{"compound": "monoclinic CrTiSe₄", "space_group": "P2/m", "method": "r²SCAN", "highest magnetic moment on any atom [μ_B]": 2.65, "volume magnetization μ_0M [T]": 0.21, "absolute value of the spin polarization at E_F [%]": 51, "FM stabilisation energy against the most favourable competing order [meV per magnetic atom]": 8}
{"compound": "trigonal AlRu₂O₆", "space_group": "P321", "method": "r²SCAN", "compression modulus [GPa]": 247}
{"compound": "Li2La2Co15", "space_group": "R-3m", "method": "r²SCAN", "net spin moment [μ_B/atom]": 1.3}
{"compound": "dolomite-type SrSn(BO3)2", "space_group": "R-3", "method": "HSE06", "calculated minimum direct band gap [eV]": 6.29, "calculated band gap including spin-orbit coupling [eV]": 5.77}
{"compound": "K4Sr(CN2)3", "space_group": "Im-3m", "system": "(310) surface", "method": "r2SCAN+rVV10", "remark": "may be polar", "surface formation energy [J/m²]": 0.9}
{"compound": "cubic Cs₃AsS₄", "space_group": "I4̄3m", "system": "(110) facet", "method": "r²SCAN", "valence band maximum below the vacuum level [eV]": 3.7}
{"compound": "LuPdZn", "space_group": "P-62m", "method": "r²SCAN", "net spin moment [μ_B/atom]": 0.0}
{"compound": "monoclinic Y₂O₃", "space_group": "C2/m", "method": "HSE06", "calculated bandgap energy [eV]": 5.6, "experiment": "Y2O3 (Ia-3): band gap 5.6 eV (approximate)"}